DFT results

With PBEsol+DMFT at 600 K with a fixed double counting, paramagnetic, we obtain for Lu6Ni2Sn [Immm, orthorhombic] an energy gap from paramagnetic DMFT of 0.0 eV, a DMFT mass enhancement of 1.03, a DMFT-calculated electronic heat capacity coefficient per f.u. of 18.0 mJ/(mol K²), a maximum instantaneous local moment along a single axis (DMFT) of 1.02 μ_B and a largest long-lived local moment of the paramagnet along a single axis from dynamical mean-field theory of 0.05 μ_B.
Calculations on La3Mn4Sn4 [Immm, orthorhombic] with PBEsol+DMFT at 600 K with a fixed double counting, paramagnetic yield an energy gap from paramagnetic DMFT of 0.0 eV, a maximum instantaneous local moment along a single axis (DMFT) of 3.84 μ_B and a largest long-lived local moment of the paramagnet along a single axis from dynamical mean-field theory of 3.74 μ_B.
Calculations on VCrC [P21212, orthorhombic] with PBEsol+DMFT at 600 K with a fixed double counting, paramagnetic yield an energy gap from paramagnetic DMFT of 0.0 eV, a DMFT mass enhancement of 1.28, a DMFT-calculated electronic heat capacity coefficient per f.u. of 5.6 mJ/(mol K²), a maximum instantaneous local moment along a single axis (DMFT) of 1.95 μ_B and a largest long-lived local moment of the paramagnet along a single axis from dynamical mean-field theory of 0.20 μ_B.
Calculations on HfTi3C2 [P-3m1, trigonal] with PBEsol+DMFT at 600 K with a fixed double counting, paramagnetic yield an energy gap from paramagnetic DMFT of 0.0 eV, a DMFT mass enhancement of 1.11, a DMFT-calculated electronic heat capacity coefficient per f.u. of 10.6 mJ/(mol K²), a maximum instantaneous local moment along a single axis (DMFT) of 1.55 μ_B and a largest long-lived local moment of the paramagnet along a single axis from dynamical mean-field theory of 0.11 μ_B.
Calculations on Ti5Tc4Cu [P4/mmm] with PBEsol+DMFT at 600 K with a fixed double counting, paramagnetic yield an energy gap from paramagnetic DMFT of 0.0 eV, a DMFT mass enhancement of 1.12, a DMFT-calculated electronic heat capacity coefficient per f.u. of 21.4 mJ/(mol K²), a maximum instantaneous local moment along a single axis (DMFT) of 1.67 μ_B and a largest long-lived local moment of the paramagnet along a single axis from dynamical mean-field theory of 0.11 μ_B.
With r²SCAN+DMFT at 600 K with a fixed double counting, paramagnetic, we obtain for TiTa2C3 [Immm, orthorhombic] an energy gap from paramagnetic DMFT of 0.0 eV, a DMFT mass enhancement of 1.04, a DMFT-calculated electronic heat capacity coefficient per f.u. of 4.1 mJ/(mol K²), an instantaneous on-site magnetic moment m_inst (DMFT) of 1.482 μ_B and a long-lived local magnetic moment (DMFT) of 0.05 μ_B.
With PBEsol+DMFT at 600 K with a fixed double counting, paramagnetic, we obtain for Fe5B2 [C2/c] (double counting: fixed, bands: pbesol, kelvin: 600) an energy gap from paramagnetic DMFT of 0.0 eV, a DMFT mass enhancement of 2.71, a DMFT-calculated electronic heat capacity coefficient per f.u. of 100.7 mJ/(mol K²), a long-lived local magnetic moment (DMFT) of 1.39 μ_B and an instantaneous on-site magnetic moment m_inst (DMFT) of 2.183 μ_B.
With r²SCAN+DMFT at 600 K with a fixed double counting, paramagnetic, we obtain for Y2FeCo2 [Immm, orthorhombic] an energy gap from paramagnetic DMFT of 0.0 eV, a maximum instantaneous local moment along a single axis (DMFT) of 2.35 μ_B and a largest long-lived local moment of the paramagnet along a single axis from dynamical mean-field theory of 1.85 μ_B.
Calculations on NbMo5 [Cmmm] with r²SCAN+DMFT at 600 K with a fixed double counting, paramagnetic yield an energy gap from paramagnetic DMFT of 0.0 eV, a DMFT mass enhancement of 1.08, a DMFT-calculated electronic heat capacity coefficient per f.u. of 7.2 mJ/(mol K²), an instantaneous on-site magnetic moment m_inst (DMFT) of 1.74 μ_B and a long-lived local magnetic moment (DMFT) of 0.05 μ_B.
Calculations on Sc2Ni3Ge5 [Cmc21, orthorhombic] (double counting: fixed, bands: r2scan, kelvin: 600) with r²SCAN+DMFT at 600 K with a fixed double counting, paramagnetic yield an energy gap from paramagnetic DMFT of 0.0 eV, a DMFT mass enhancement of 1.09, a DMFT-calculated electronic heat capacity coefficient per f.u. of 10.4 mJ/(mol K²), a largest long-lived local moment of the paramagnet along a single axis from dynamical mean-field theory of 0.05 μ_B and a maximum instantaneous local moment along a single axis (DMFT) of 0.99 μ_B.
Calculations on NiOsO4 [Cmmm] (u: 6.5, j: 0.93, double counting: following, bands: pbesol, kelvin: 600) with PBEsol+DMFT at 600 K with U = 6.5 eV and J = 0.93 eV, paramagnetic yield an energy gap from paramagnetic DMFT of 0.0 eV, a DMFT mass enhancement of 4.53, a DMFT-calculated electronic heat capacity coefficient per f.u. of 40.8 mJ/(mol K²), a largest long-lived local moment of the paramagnet along a single axis from dynamical mean-field theory of 1.11 μ_B and a maximum instantaneous local moment along a single axis (DMFT) of 1.57 μ_B.
Calculations on Fe2Co2Al [R-3m] with PBEsol+DMFT at 600 K with a fixed double counting, paramagnetic yield an energy gap from paramagnetic DMFT of 0.0 eV, a maximum instantaneous local moment along a single axis (DMFT) of 2.53 μ_B and a largest long-lived local moment of the paramagnet along a single axis from dynamical mean-field theory of 2.18 μ_B.
With r²SCAN+DMFT at 600 K with J = 0.4 eV and a fixed double counting, paramagnetic, we obtain for FeCo4 [I4/m, tetragonal] (j: 0.4, double counting: fixed, bands: r2scan, kelvin: 600) an energy gap from paramagnetic DMFT of 0.0 eV, a largest long-lived local moment of the paramagnet along a single axis from dynamical mean-field theory of 0.97 μ_B and a maximum instantaneous local moment along a single axis (DMFT) of 1.87 μ_B.
Calculations on LaCo2Ga [Pmma] (double counting: fixed, bands: pbesol, kelvin: 600) with PBEsol+DMFT at 600 K with a fixed double counting, paramagnetic yield an energy gap from paramagnetic DMFT of 0.0 eV, a DMFT mass enhancement of 1.67, a DMFT-calculated electronic heat capacity coefficient per f.u. of 20.9 mJ/(mol K²), a largest long-lived local moment of the paramagnet along a single axis from dynamical mean-field theory of 0.52 μ_B and a maximum instantaneous local moment along a single axis (DMFT) of 1.52 μ_B.
Calculations on MgTi2O4 [R3m, rhombohedral] (double counting: following, bands: pbesol, kelvin: 600) with PBEsol+DMFT at 600 K, paramagnetic yield an energy gap from paramagnetic DMFT of 0.0 eV, a DMFT mass enhancement of 1.91, a DMFT-calculated electronic heat capacity coefficient per f.u. of 21.8 mJ/(mol K²), a long-lived local magnetic moment (DMFT) of 0.48 μ_B and an instantaneous on-site magnetic moment m_inst (DMFT) of 1.355 μ_B.
With PBEsol+DMFT at 600 K with a fixed double counting, paramagnetic, we obtain for Sr2NiRh2 [Cmce, orthorhombic] an energy gap from paramagnetic DMFT of 0.0 eV, a DMFT mass enhancement of 1.58, a DMFT-calculated electronic heat capacity coefficient per f.u. of 27.1 mJ/(mol K²), a maximum instantaneous local moment along a single axis (DMFT) of 1.09 μ_B and a largest long-lived local moment of the paramagnet along a single axis from dynamical mean-field theory of 0.30 μ_B.
Calculations on Ti3Tl [I4/mmm] with PBEsol+DMFT at 600 K with a fixed double counting, paramagnetic yield an energy gap from paramagnetic DMFT of 0.0 eV, a DMFT mass enhancement of 1.30, a DMFT-calculated electronic heat capacity coefficient per f.u. of 9.3 mJ/(mol K²), a maximum instantaneous local moment along a single axis (DMFT) of 1.69 μ_B and a largest long-lived local moment of the paramagnet along a single axis from dynamical mean-field theory of 0.26 μ_B.
Calculations on MnPtAl [P63/mmc, hexagonal] with PBEsol+DMFT at 600 K with a fixed double counting, paramagnetic yield an energy gap from paramagnetic DMFT of 0.0 eV, a maximum instantaneous local moment along a single axis (DMFT) of 3.77 μ_B and a largest long-lived local moment of the paramagnet along a single axis from dynamical mean-field theory of 3.64 μ_B.
With PBEsol+DMFT at 300 K with a fixed double counting, paramagnetic, we obtain for Fe3Ga3Si2 [P-1, triclinic] (double counting: fixed, bands: pbesol, kelvin: 300) an energy gap from paramagnetic DMFT of 0.0 eV, a DMFT mass enhancement of 2.03, a DMFT-calculated electronic heat capacity coefficient per f.u. of 32.9 mJ/(mol K²), a largest long-lived local moment of the paramagnet along a single axis from dynamical mean-field theory of 0.61 μ_B and a maximum instantaneous local moment along a single axis (DMFT) of 1.82 μ_B.
With PBEsol+DMFT at 600 K with a fixed double counting, paramagnetic, we obtain for Mg3Ni7As4 [C2/m, monoclinic] an energy gap from paramagnetic DMFT of 0.0 eV, a DMFT mass enhancement of 1.35, a DMFT-calculated electronic heat capacity coefficient per f.u. of 24.9 mJ/(mol K²), a maximum instantaneous local moment along a single axis (DMFT) of 0.98 μ_B and a largest long-lived local moment of the paramagnet along a single axis from dynamical mean-field theory of 0.10 μ_B.
Calculations on La6CoIn2 [C2/m, monoclinic] with r²SCAN+DMFT at 600 K with a fixed double counting, paramagnetic yield an energy gap from paramagnetic DMFT of 0.0 eV, a DMFT mass enhancement of 1.01, a DMFT-calculated electronic heat capacity coefficient per f.u. of 16.1 mJ/(mol K²), an instantaneous on-site magnetic moment m_inst (DMFT) of 1.372 μ_B and a long-lived local magnetic moment (DMFT) of 0.02 μ_B.
With PBEsol+DMFT at 600 K with a fixed double counting, paramagnetic, we obtain for Ru2TiGe [Fm-3m, cubic] (double counting: fixed, bands: pbesol, kelvin: 600) an energy gap from paramagnetic DMFT of 0.0 eV, a largest long-lived local moment of the paramagnet along a single axis from dynamical mean-field theory of 0.04 μ_B and a maximum instantaneous local moment along a single axis (DMFT) of 1.50 μ_B.
With r²SCAN+DMFT at 600 K with a fixed double counting, paramagnetic, we obtain for YNiAl5 [Cmcm, orthorhombic] (double counting: fixed, bands: r2scan, kelvin: 600) an energy gap from paramagnetic DMFT of 0.0 eV, a DMFT mass enhancement of 1.02, a DMFT-calculated electronic heat capacity coefficient per f.u. of 8.8 mJ/(mol K²), a largest long-lived local moment of the paramagnet along a single axis from dynamical mean-field theory of 0.01 μ_B and a maximum instantaneous local moment along a single axis (DMFT) of 0.91 μ_B.
With r²SCAN+DMFT at 600 K with a fixed double counting, paramagnetic, we obtain for Nd3Ni2Al5 [Immm, orthorhombic] (double counting: fixed, bands: r2scan, kelvin: 600) (remark: 4f levels left out; 4f moments left out) an energy gap from paramagnetic DMFT of 0.0 eV, a DMFT mass enhancement of 1.04, a DMFT-calculated electronic heat capacity coefficient per f.u. of 17.5 mJ/(mol K²), a largest long-lived local moment of the paramagnet along a single axis from dynamical mean-field theory of 0.03 μ_B and a maximum instantaneous local moment along a single axis (DMFT) of 0.97 μ_B.
Calculations on V8Ga [R-3, rhombohedral] (double counting: fixed, bands: pbesol, kelvin: 600) with PBEsol+DMFT at 600 K with a fixed double counting, paramagnetic yield an energy gap from paramagnetic DMFT of 0.0 eV, a DMFT mass enhancement of 1.31, a DMFT-calculated electronic heat capacity coefficient per f.u. of 48.5 mJ/(mol K²), a largest long-lived local moment of the paramagnet along a single axis from dynamical mean-field theory of 0.31 μ_B and a maximum instantaneous local moment along a single axis (DMFT) of 1.90 μ_B.
Calculations on TiGeSi [Cmcm, orthorhombic] (double counting: fixed, bands: pbesol, kelvin: 600) with PBEsol+DMFT at 600 K with a fixed double counting, paramagnetic yield an energy gap from paramagnetic DMFT of 0.0 eV, a DMFT mass enhancement of 1.13, a DMFT-calculated electronic heat capacity coefficient per f.u. of 2.4 mJ/(mol K²), a largest long-lived local moment of the paramagnet along a single axis from dynamical mean-field theory of 0.00 μ_B and a maximum instantaneous local moment along a single axis (DMFT) of 1.64 μ_B.
Calculations on L12 FePt3 [Pm-3m] with r²SCAN+DMFT at 600 K with a fixed double counting, paramagnetic yield an energy gap from paramagnetic DMFT of 0.0 eV, a maximum instantaneous local moment along a single axis (DMFT) of 3.02 μ_B and a largest long-lived local moment of the paramagnet along a single axis from dynamical mean-field theory of 2.86 μ_B.
With r²SCAN+DMFT at 600 K with a fixed double counting, paramagnetic, we obtain for Fe6Al2B [P-62m, hexagonal] an energy gap from paramagnetic DMFT of 0.0 eV, a maximum instantaneous local moment along a single axis (DMFT) of 2.20 μ_B and a largest long-lived local moment of the paramagnet along a single axis from dynamical mean-field theory of 1.60 μ_B.
With r²SCAN+DMFT at 600 K with a fixed double counting, paramagnetic, we obtain for TlCrTe2 [P-3m1, trigonal] an energy gap from paramagnetic DMFT of 0.0 eV, a maximum instantaneous local moment along a single axis (DMFT) of 3.60 μ_B and a largest long-lived local moment of the paramagnet along a single axis from dynamical mean-field theory of 3.40 μ_B.
With PBEsol+DMFT at 600 K with a fixed double counting, paramagnetic, we obtain for Fe3CoGa [R-3m, rhombohedral] (double counting: fixed, bands: pbesol, kelvin: 600) an energy gap from paramagnetic DMFT of 0.0 eV, a largest long-lived local moment of the paramagnet along a single axis from dynamical mean-field theory of 2.54 μ_B and a maximum instantaneous local moment along a single axis (DMFT) of 2.75 μ_B.
With PBEsol+DMFT at 600 K with a fixed double counting, paramagnetic, we obtain for HfVW [Imma, orthorhombic] an energy gap from paramagnetic DMFT of 0.0 eV, a DMFT mass enhancement of 1.14, a DMFT-calculated electronic heat capacity coefficient per f.u. of 11.9 mJ/(mol K²), a maximum instantaneous local moment along a single axis (DMFT) of 1.86 μ_B and a largest long-lived local moment of the paramagnet along a single axis from dynamical mean-field theory of 0.27 μ_B.
With r²SCAN+DMFT at 600 K with a fixed double counting, paramagnetic, we obtain for Ti4C2O [C2/m, monoclinic] an energy gap from paramagnetic DMFT of 0.0 eV, a DMFT mass enhancement of 1.13, an instantaneous on-site magnetic moment m_inst (DMFT) of 1.526 μ_B and a long-lived local magnetic moment (DMFT) of 0.06 μ_B.